Computed values

amorphous HfO₂ with no terminating surface groups, reaction HfCp(NMe2)3 → Hf(C5H5)(NMe2)2* + NMe2* (HfCp(NMe2)3 = (cyclopentadienyl)tris(dimethylamido)hafnium), 1.19 nm² surface unit cell, gas-phase pressure of 10 Pa | transition-state theory on optB88-vdW//r2SCAN+rVV10 (remark: r2SCAN+rVV10 missed its lab check on sticking probabilities; crowded by its periodic images; one patch of a glass that a learned potential made) | log10(r_net / s⁻¹) per site at 150 °C, competing reactions neglected: 4.1 | log10(r_net / s⁻¹) per site at 250 °C, competing reactions neglected: 4.1 | log10(r_net / s⁻¹) per site at 350 °C, competing reactions neglected: 4.0 | log10(r_net / s⁻¹) per site at 450 °C, competing reactions neglected: 4.0
bare Ru(0001), reaction Hf(NMe2)4 → C8H23HfN4* + H* (by C-H scission; Hf(NMe2)4 = tetrakis(dimethylamido)hafnium) at a full inhibitor layer of pentanenitrile (bound by BuCN → C5H8N* + ½ H2; 2.5 per nm²), 1.57 nm² cell, gas at 10 Pa | transition-state theory on r2SCAN+rVV10 (remark: not checked against measurements; assumes that the H is carried off; with estimated vibrations) | log10(r_net / s⁻¹) per site at 150 °C, competing reactions neglected: -1.8 | log10(r_net / s⁻¹) per site at 250 °C, competing reactions neglected: -2.7 | log10(r_net / s⁻¹) per site at 350 °C, competing reactions neglected: -3.3
dimerized (100) face of Si₀.₅Ge₀.₅ (2×1 reconstruction, every dimer atom singly H-terminated), reaction MoOCl4 → MoCl4* + O*, 1.22 nm² surface unit cell, gas-phase pressure of 10 Pa | transition-state theory on optB88-vdW//r2SCAN+rVV10 (remark: r2SCAN+rVV10 missed its lab check on sticking probabilities; a higher saddle may lie on the way; an electron probably moves on adsorption; one random arrangement of the alloy; other bonds change too; the product can fall back, so it assumes a further step that takes 1 s; with estimated vibrations) | log10(r_net / s⁻¹) per site at 150 °C, competing reactions neglected: -0.2 | log10(r_net / s⁻¹) per site at 250 °C, competing reactions neglected: -0.8 | log10(r_net / s⁻¹) per site at 350 °C, competing reactions neglected: -2.6 | log10(r_net / s⁻¹) per site at 450 °C, competing reactions neglected: -3.9
bare TiN(100) surface, reaction Ru(EtCp)2 → C14H17Ru* + H* (by C-H scission, on the surface's metal atoms; Ru(EtCp)2 = bis(ethylcyclopentadienyl)ruthenium) at a full inhibitor layer of diethyl disulfide (bound by Et2S2 → 2 C2H5S*; 2.8 per nm²), 1.78 nm² surface unit cell, gas-phase pressure of 10 Pa | transition-state theory on r2SCAN+rVV10 (remark: not checked against measurements; from a constrained structure, not a true saddle; its electronic state is in doubt; the final products' energy is unknown; with estimated vibrations) | log10(r_net / s⁻¹) per site at 150 °C, competing reactions neglected: -25.6 | log10(r_net / s⁻¹) per site at 250 °C, competing reactions neglected: -20.9 | log10(r_net / s⁻¹) per site at 350 °C, competing reactions neglected: -17.6
alpha-cristobalite SiO₂(101) with 4.9 surface OCH₃ sites/nm², reaction OMe* + HfCl4 → Cl* + HfCl3(OMe), 1.63 nm² surface unit cell, gas-phase pressure of 10 Pa | transition-state theory on rev-vdW-DF2//r2SCAN+rVV10 (remark: this method missed its lab check on sticking probabilities) | log10(r_net / s⁻¹) per site at 150 °C, competing reactions neglected: -9.5 | log10(r_net / s⁻¹) per site at 250 °C, competing reactions neglected: -8.0 | log10(r_net / s⁻¹) per site at 350 °C, competing reactions neglected: -7.0 | log10(r_net / s⁻¹) per site at 450 °C, competing reactions neglected: -6.3
bare Cu(111) slab, reaction [C6H5N]H* + Ru(EtCp)(NC4H4) → [C6H5N]Ru(NC4H4)* + EtCpH (Ru(EtCp)(NC4H4) = (ethylcyclopentadienyl)(pyrrolyl)ruthenium) at a full inhibitor layer of aniline (bound by aniline → C6H6N* + ½ H2; 5.4 per nm²), less one molecule per cell,, 1.48 nm² surface unit cell, gas-phase pressure of 10 Pa | transition-state theory on optB88-vdW//r2SCAN+rVV10 (remark: not checked against measurements; a lower path may exist; from a constrained structure, not a true saddle; the final products' energy is unknown; with estimated vibrations) | log10(r_net / s⁻¹) per site at 150 °C, competing reactions neglected: -65.5 | log10(r_net / s⁻¹) per site at 250 °C, competing reactions neglected: -53.1 | log10(r_net / s⁻¹) per site at 350 °C, competing reactions neglected: -44.7
a-MoO₃ with 4.1 OH/nm² (Mo native oxide model), reaction O-H* + Ru(tmm)(CO)3 → O-Ru(CO)3(tmm·H)* (Ru(tmm)(CO)3 = tricarbonyl(trimethylenemethane)ruthenium) at a full inhibitor layer of ethanol (bound by EtOH + OH* → C2H5O* + H2O; 3.4 per nm²), less one molecule per cell,, 1.46 nm² surface unit cell, gas-phase pressure of 10 Pa | transition-state theory on rev-vdW-DF2//r2SCAN+rVV10 (remark: not checked against measurements; a higher saddle may lie on the way; a structure isn't fully relaxed; from a constrained structure, not a true saddle; one patch of a glass that a learned potential made; the product can fall back, so it assumes a further step that takes 1 s; with estimated vibrations) | log10(r_net / s⁻¹) per site at 150 °C, competing reactions neglected: -3.1 | log10(r_net / s⁻¹) per site at 250 °C, competing reactions neglected: -5.1 | log10(r_net / s⁻¹) per site at 350 °C, competing reactions neglected: -6.4
bare W(110) slab, reaction MoCl5 → MoCl4* + Cl* at a full inhibitor layer of butanal (bound by butanal → C4H7O* + ½ H2; 4.0 per nm²), less one molecule per cell,, 1.48 nm² surface unit cell, gas-phase pressure of 10 Pa | transition-state theory on optB88-vdW//r2SCAN+rVV10 (remark: not checked against measurements; other bonds change too; the inhibitors move aside, over an unknown barrier; the product can fall back, so it assumes a further step that takes 1 s; with estimated vibrations) | log10(r_net / s⁻¹) per site at 250 °C, competing reactions neglected: -7.5 | log10(r_net / s⁻¹) per site at 400 °C, competing reactions neglected: -5.7 | log10(r_net / s⁻¹) per site at 550 °C, competing reactions neglected: -4.4
amorphous TiO₂ at an OH density of 4.1 per nm² on which Ru(cymene)(chd) has bound as O-Ru(cymene)(chd·H)* by taking H from a surface O-H*, reaction Ru(cymene)(chd·H)* + H2 → RuH(cymene)* + chd·H2, 1.46 nm² surface unit cell, gas-phase pressure of 10 Pa | transition-state theory on HSE06-D3(BJ)//r2SCAN+rVV10 (remark: not checked against measurements; a lower path may exist; an approximate top, which may be no true saddle; one patch of a glass that a learned potential made) | log10(r_net / s⁻¹) per site at 150 °C, competing reactions neglected: -8.5 | log10(r_net / s⁻¹) per site at 250 °C, competing reactions neglected: -6.4 | log10(r_net / s⁻¹) per site at 350 °C, competing reactions neglected: -5.0 | log10(r_net / s⁻¹) per site at 450 °C, competing reactions neglected: -3.9
wz-CoO(0001) with 5.7 bridging OH nm⁻², as a model of the native oxide on cobalt, reaction Mo(C6H6)2 → Mo(C6H6)* + C6H6, 1.40 nm² surface unit cell, gas-phase pressure of 10 Pa | transition-state theory on HSE06-D3(BJ)//r2SCAN+rVV10 (remark: r2SCAN+rVV10 missed its lab check on sticking probabilities; a lower path may exist; a structure isn't fully relaxed) | log10(r_net / s⁻¹) per site at 150 °C, competing reactions neglected: -4.0 | log10(r_net / s⁻¹) per site at 250 °C, competing reactions neglected: -3.2 | log10(r_net / s⁻¹) per site at 350 °C, competing reactions neglected: -2.7 | log10(r_net / s⁻¹) per site at 450 °C, competing reactions neglected: -2.2
Si(100) (2×1) reconstructed surface with every dimer atom capped by one H, reaction Hf(MeCp)2Me(OMe) → Hf(MeCp)2(OMe)* + Me* (opening one of the surface's Si-Si bonds; Hf(MeCp)2Me(OMe) = methoxo(methyl)bis(methylcyclopentadienyl)hafnium), 1.18 nm² surface unit cell, gas-phase pressure of 10 Pa | transition-state theory on r2SCAN+rVV10 (remark: this method missed its lab check on sticking probabilities; from a constrained structure, not a true saddle; the product can fall back, so it assumes a further step that takes 1 s; with estimated vibrations) | log10(r_net / s⁻¹) per site at 150 °C, competing reactions neglected: -13.1 | log10(r_net / s⁻¹) per site at 250 °C, competing reactions neglected: -11.6 | log10(r_net / s⁻¹) per site at 350 °C, competing reactions neglected: -12.1 | log10(r_net / s⁻¹) per site at 450 °C, competing reactions neglected: -12.7
Co(0001), with a full layer of H in fcc hollows, reaction Ru(EtCp)2 → C14H17Ru* + H* (by C-H scission; Ru(EtCp)2 = bis(ethylcyclopentadienyl)ruthenium), 0.84 nm² cell, gas at 10 Pa | transition-state theory on optB88-vdW//r2SCAN+rVV10 (remark: r2SCAN+rVV10 missed its lab check on sticking probabilities; another reaction may be faster; assumes that the H is carried off; crowded by its periodic images) | log10(r_net / s⁻¹) per site at 150 °C, competing reactions neglected: -11.9 | log10(r_net / s⁻¹) per site at 250 °C, competing reactions neglected: -9.5 | log10(r_net / s⁻¹) per site at 350 °C, competing reactions neglected: -8.1 | log10(r_net / s⁻¹) per site at 450 °C, competing reactions neglected: -7.0